According to DFT-r2SCAN, Nb₂AuC (R3m) has a lattice parameter a of 3.150 Å, a unit-cell edge length c of 20.89 Å, a theoretical density of 10.96 g/cm^3, a mean distance to the closest neighbouring atom of 2.357 Å and a separation of the closest pair of atoms of 2.172 Å.
According to DFT-PBEsol, CaZnGe (P-6m2) has a lattice parameter a of 4.214 Å, a unit-cell edge length c of 12.46 Å, a theoretical density of 4.631 g/cm^3, a mean distance to the closest neighbouring atom of 2.680 Å and a separation of the closest pair of atoms of 2.433 Å.
At the DFT-r2SCAN level, La₆CoTe₂ (P31m) shows a lattice parameter a of 8.827 Å and a unit-cell edge length c of 4.042 Å.
At the DFT-r2SCAN level, Hf₂V₂C₃ (C2/m) shows a lattice parameter a of 10.71 Å, a b-axis length of 3.151 Å and a unit-cell edge length c of 5.258 Å.
At the r2SCAN+D3(BJ) level, ScHfTe₄ (P2/m) shows a lattice parameter a of 6.617 Å, a b-axis length of 3.975 Å, a unit-cell edge length c of 6.910 Å, a theoretical density of 6.705 g/cm^3, a mean distance to the closest neighbouring atom of 2.870 Å and a conventional unit cell angle β of 90.00 degrees.
According to DFT-r2SCAN, an arsenic-for-nitrogen substitution (AsN) (site 3 of 3) in Ga₄Al₂N₅P (R3) (1 in 10) has a lattice parameter a of 5.776 Å, a unit-cell edge length c of 16.33 Å, an average bond length at the dopant site (4 nearest neighbors) of 2.314 Å and a ΔV/V (per-atom volumes) of 6.339 %.
At the DFT-r2SCAN level, Te substituting for S in Na5Co2S4Br (Imm2) (1 in 12) shows a lattice parameter a of 9.197 Å, a b-axis length of 9.177 Å, a unit-cell edge length c of 6.264 Å, an average bond length at the dopant site (2 nearest neighbors) of 2.593 Å and a ΔV/V (per-atom volumes) of 3.068 %.
At the DFT-HSE06 level, a cadmium-for-tin substitution (CdSn) in alpha-PbO2-type tin(IV) oxide (1 in 8) shows a lattice parameter a of 4.739 Å, a b-axis length of 5.763 Å, a unit-cell edge length c of 5.264 Å, an average bond length at the dopant site (6 nearest neighbors) of 2.155 Å and a ΔV/V (per-atom volumes) of 1.560 %.
According to DFT-r2SCAN, an indium-for-gallium substitution (InGa) in β-copper(I) gallium oxide (25% In) has a lattice parameter a of 5.490 Å, a b-axis length of 6.526 Å, a unit-cell edge length c of 5.519 Å, an average bond length at the dopant site (4 nearest neighbors) of 2.087 Å and a ΔV/V (per-atom volumes) of 5.007 %.
At the DFT-r2SCAN level, W₅Ag₃ (Immm) shows a lattice parameter a of 3.308 Å, a b-axis length of 4.573 Å, a unit-cell edge length c of 17.15 Å, a theoretical density of 15.91 g/cm^3, a mean distance to the closest neighbouring atom of 2.665 Å and a separation of the closest pair of atoms of 2.623 Å.
According to DFT-r2SCAN, an indium-for-silicon substitution (InSi) in epsilon-FeSi-type nickel monosilicide (1 in 16) has a lattice parameter a of 4.501 Å, an average bond length at the dopant site (7 nearest neighbors) of 2.564 Å and a ΔV/V (per-atom volumes) of 2.472 %.
According to DFT-r2SCAN, Sn substituting for Sb in La4SbSe3 (I4/mmm) (1 in 5) has a lattice parameter a of 6.242 Å, a unit-cell edge length c of 12.46 Å, an average bond length at the dopant site (6 nearest neighbors) of 3.122 Å and a ΔV/V (per-atom volumes) of 0.174 %.
According to DFT-r2SCAN, GaBAs₂ (I-42d) has a lattice parameter a of 5.270 Å and a unit-cell edge length c of 10.21 Å.
At the DFT-r2SCAN level, Mo2Ge3 (C2/m) shows a lattice parameter a of 13.13 Å, a b-axis length of 3.195 Å, a unit-cell edge length c of 9.548 Å, a theoretical density of 8.040 g/cm^3, a mean distance to the closest neighbouring atom of 2.546 Å and a conventional unit cell angle β of 122.3 degrees.
According to r2SCAN+D3(BJ), WMoSSe3 (P2/m) has a lattice parameter a of 5.654 Å, a b-axis length of 3.265 Å and a unit-cell edge length c of 12.91 Å.
According to DFT-r2SCAN, a tin-for-antimony substitution (SnSb) in MgCuSb (Cmc2₁) (1 in 8) has a lattice parameter a of 4.336 Å, a b-axis length of 7.505 Å, a unit-cell edge length c of 7.172 Å, an average bond length at the dopant site (10 nearest neighbors) of 2.879 Å and a ΔV/V (per-atom volumes) of -0.324 %.